DFT results

crystal & symmetry & system & method & remark & result \\
\hline
Hf$_{2}$S$_{4}$Se$_{6}$Sn$_{3}$ & P3m1 & - & rev-vdW-DF2 & - & volume per atom 24.5 A^3/atom \\
Ag$_{2}$CuPbSe$_{4}$ & I$\bar{4}$ & - & DFT (PBEsol) & - & N(E) within ~0.2 eV of E$_{F}$ 0.518 states/eV per atom \\
BiScZr & P4/nmm & - & DFT (PBEsol) & - & bulk modulus K 84 GPa \\
Zn5MnPt6 & Immm & - & r2SCAN meta-GGA & not the ground state & v$_{L}$ (polycrystal) 4.381 km/s; transverse sound velocity v$_{t}$ of the polycrystalline aggregate 2.184 km/s; elastic-constant Debye temperature T$_{D}$ 300.8 K \\
AlSnTa$_{4}$ & I422 & - & DFT-LDA & - & volume per atom 17.5 A^3/atom \\
AsO$_{6}$SbU & - & 2D slab, under an in-plane biaxial strain of +2% & r2SCAN+D3(BJ)+SOC & - & calculated smallest valence-to-conduction band gap at the same k-point 2.074 eV \\
AgC$_{6}$F$_{5}$ (pentafluorophenylsilver) & Cmcm & [001]–[100] shear strain: +1.12% & evGW@r2SCAN & - & calculated E$_{gap}$ 5.86 eV \\
SnSi2 & Pmna & +3% uniaxial strain along [010] & DFT (PBEsol) & - & N(E) within ~0.4 eV of E$_{F}$ 0.226 states/eV per atom; strain-induced change in total energy 4.155 meV per atom; uniaxial normal stress (compression negative) 0.745 GPa \\
Al$_{5}$Co$_{2}$Ni$_{2}$Rh & Amm2 & +1% (010) biaxial strain, out-of-plane dimension fixed & DFT (PBEsol) & - & calculated E$_{gap}$ 0.00 eV \\
Cu$_{2}$MgSSiTe$_{3}$ & Pc & - & DFT (PBEsol) & - & calculated E$_{gap}$ 0.82 eV \\
Ga$_{3}$Zn & P4/mmm & uniaxial strain ∥ [110]: +0.5% & MACE-MPA-0 (machine-learned potential) & doubtful: it relaxed to a cell whose proportions differ from the given one's by over 8% & volume per atom 18.0 A^3/atom \\
Cd$_{2}$Hg$_{2}$SeTe$_{3}$ & Fmm2 & - & HSE06 hybrid DFT & - & calculated smallest valence-to-conduction band gap at the same k-point 0.613 eV \\
Au$_{4}$Ba$_{2}$S$_{5}$SeSn$_{2}$Te$_{2}$ & P1 & using the Ba$_{2}$Ag$_{4}$Sn$_{2}$SeS$_{5}$Te$_{2}$ cell parameters & DFT (PBEsol) & - & mean nearest-neighbour distance 2.524 Å; average distance from the Au site to its first coordination shell 2.710 Å \\
CuO2F & C2221 & -1% biaxial strain in the (001) plane & PBEsol+DMFT & - & maximum dynamically screened moment of a d shell in the paramagnetic state 0.108 μB; largest instantaneous d-shell moment m$_{inst}$ 0.917 μB; mass enhancement m*/m 1.463 \\
Sc3Ni2Ag & P4/mmm & - & HSE06 hybrid DFT & - & N(E) within ~0.2 eV of E$_{F}$ 0.465 states/eV per atom \\
C8H6S2 & P21/c & - & rVV10 & - & min. optical phonon freq. at Γ (imag. as negative) 35.40 cm-1 \\